When As incorporated on the Ge sublattice (site 1 of 2) in yttrium gold germanide (Y8AuGe5) (I-4, tetragonal) (1/10 substitution) is calculated with DFT (r2SCAN), the ΔE_sub is -1.32 eV.

When palladium phosphide (Pd2P) (Fm-3m, cubic) is calculated with PET-OMat-S (machine-learned potential), the bulk modulus is 153 GPa.

We ran hybrid DFT (HSE06) on Zr substituting for Al (site 1 of 2) in D022 VAl3 (I4/mmm) (1 in 27) and found that its ΔE_sub is 0.73 eV.

When C incorporated on the N sublattice (site 6 of 6) in scandium gallium aluminum nitride (Sc3GaAl2N6) (P3m1, trigonal) (1/18 substitution) is calculated with BEEF-vdW, the computed largest gap near E_F is 1.821 eV and the computed energy gap between occupied and unoccupied states is 0.961 eV.

When niobium carbide (Nb2C) (Pnma, orthorhombic) is calculated with LAK, the average DOS within approximately ±0.4 eV of the Fermi level is 0.312 states/eV per atom.

We ran DFT (r2SCAN) on Se incorporated on the Ru sublattice in pyrite-type RuO2 (1/8 substitution) and found that its ΔE_sub is 3.24 eV.

When a sheet of TeSe2 (C2) (2 layers) is calculated with r²SCAN+D3(BJ), the CBM effective mass is 0.50 mₑ.

When the (11-20) face of tungsten molybdenum chromium carbide (WMoCrC3) (P3m1, trigonal) (thickness t = 7.1 Å) is calculated with r²SCAN+rVV10, the computed band-gap energy is 0.00 eV.

When barium palladium oxide (Ba2PdO3) (Immm, orthorhombic) is calculated with DFT (LDA), the average DOS within approximately ±0.4 eV of the Fermi level is 0.254 states/eV per atom.

When CaRuAsF (P4/nmm, tetragonal) is calculated with vdW-DF3-opt1 (remark: doubtful: it includes the strain energy of another functional's geometry), the E_f is -1.94 eV/atom.

When Ir incorporated on the vanadium sublattice in lutetium vanadium oxide (LuVO4) (C2/c, monoclinic) (1/4 substitution) is calculated with vdW-DF-cx, the total spin moment m_s of the cell is 2 μ_B and the largest atomic spin magnetic moment is 0.995 μ_B.

We ran hybrid DFT (HSE06) on N incorporated on the C sublattice (site 2 of 3) in hafnium titanium molybdenum carbide (HfTi3Mo4C8) (P-1, triclinic) (1/24 substitution) (remark: doubtful: the cell isn't fully relaxed) and found that its ΔE_sub is -1.45 eV.

When a neutral Rh antisite on the Ir site in Ir-Rh-Pt compound Ir2RhPt (P4/mmm, tetragonal) (32-atom cell, μ_i = μ_i(pure element)) is calculated with MACE-MPA-0 (machine-learned potential), the formation energy is -0.16 eV.

When a neutral Mg-on-La antisite (site 2 of 2) in MgLa2Y (I-4m2) (36-atom cell) is calculated with DFT-PBEsol, the average DOS within approximately ±0.4 eV of the Fermi level is 1.432 states/eV per atom.

When a neutral Rh vacancy in RhCo2 (Fd-3m) (24-atom cell) is calculated with DFT-PBEsol, the average DOS within approximately ±0.4 eV of the Fermi level is 1.181 states/eV per atom, the spin polarization P close to the Fermi level is -63.26 %, the total spin moment m_s of the cell is 35.39 μ_B and the largest atomic spin magnetic moment is 1.900 μ_B.

We ran HSE03 on a neutral Mn vacancy in Mn-Ir-Co compound MnIr2Co (P4/mmm, tetragonal) (32-atom supercell) and found that its total spin moment m_s of the cell is 41.53 μ_B and its largest atomic spin magnetic moment is 3.896 μ_B.

When a neutral In vacancy (site 2 of 8) in ordered InSe0.875S0.125 (P3m1, trigonal) (48-atom supercell) is calculated with r²SCAN+D3(BJ) (remark: doubtful), the total spin moment m_s of the cell is 0.333 μ_B and the largest atomic spin magnetic moment is 0.024 μ_B.

When a neutral Pt vacancy (next to 3 S and 3 Se) in TaPt2SSe5 (P3m1, trigonal) (36-atom cell, μ_i = μ_i(pure element)) is calculated with HSE06+D3(BJ) (remark: doubtful: it includes the strain energy of another functional's geometry), the formation energy is 5.06 eV.

When Re substituting for Li (site 1 of 2) in hexagonal LiO (P63/mmc) (1 in 16) is calculated with DSH, the computed energy gap between occupied and unoccupied states is 4.016 eV.

We ran hybrid DFT (HSE06) on a neutral As vacancy (site 3 of 3) in InGa6P4As3 (Cm, monoclinic) (42-atom supercell) (remark: doubtful) and found that its computed largest gap near E_F is 0.472 eV, its total spin moment m_s of the cell is 1 μ_B and its largest atomic spin magnetic moment is 0.128 μ_B.

We ran hybrid DFT (HSE06) on a neutral Ga antisite on the vanadium site in vanadium molybdenum gallium carbide (VMo3Ga2C2) (P3m1, trigonal) (32-atom cell, μ_i = μ_i(pure element)) (remark: doubtful: it includes the strain energy of another functional's geometry) and found that its formation energy is 2.92 eV.

When neutral Cu in an interstitial position in barium scandium oxide (Ba2Sc2O5) (Ima2, orthorhombic) (36-atom cell, μ_i = μ_i(pure element)) is calculated with DFT-PBEsol, the formation energy is 3.01 eV.

When a neutral Au vacancy in Sr-Au-In compound SrAu2In (P63/mmc, hexagonal) (32-atom cell, μ_i = μ_i(pure element)) is calculated with PET-OMAD-S (machine-learned potential), the formation energy is 0.78 eV.

We ran DFT (LDA) on a sheet of Ti2PSe2 (R-3m) (2 layers) and found that its average DOS within approximately ±0.2 eV of the Fermi level is 0.415 states/eV per atom.

We ran r²SCAN+SOC on MgZnSi2Sb2As2 (C2) and found that its hole effective mass m_h* harmonically averaged over directions is 0.162 mₑ and its alloy formation enthalpy from the I212121 parent compounds MgSiSbAs and ZnSiSbAs is 11.29 meV/atom.

When Sr incorporated on the Rb sublattice (12-fold site) in rubidium chromium hydride (Rb3CrH6) (Fm-3m, cubic) (1/12 substitution) is calculated with r²SCAN+SOC (remark: doubtful: the moment doesn't fit the electron count, so bands are partly filled on this k-mesh), the computed largest gap near E_F is 2.624 eV and the computed energy gap between occupied and unoccupied states is 0.000 eV.

When a two-dimensional crystal of CoTeI (Pmmn, orthorhombic) (3-layer) is calculated with DFT (LDA), the cleavage energy is 0.22 J m-2.

When Nb incorporated on the Si sublattice in Cu2HgSiS4 (Pmn21, orthorhombic) (1/4 substitution) is calculated with GW (G₀W₀@r²SCAN), the computed largest gap near E_F is 0.577 eV.

When Ga substituting for Si in Zn2Si2PAs3 (C2) (1 in 12) is calculated with vdW-DF2, the computed largest gap near E_F is 1.250 eV and the computed energy gap between occupied and unoccupied states is 0.000 eV.

When the (110) face of Ti-Zn-Al compound Ti5Zn4Al (P4/mmm, tetragonal) (thickness t = 5.9 Å) is calculated with hybrid DFT (HSE06) (remark: doubtful), the work function Φ is 3.91 eV.

When a neutral P antisite on the Si site in ZrCuSiP (P4/nmm, tetragonal) (32-atom supercell) is calculated with DFT-PBEsol (remark: doubtful), the average DOS within approximately ±0.4 eV of the Fermi level is 0.224 states/eV per atom.

When a neutral Ta antisite on the Hf site (site 2 of 2) in a sheet of hafnium tantalum selenide (Hf3TaSe8) (36-atom supercell) is calculated with r²SCAN+D3(BJ), the work function Φ is 5.11 eV.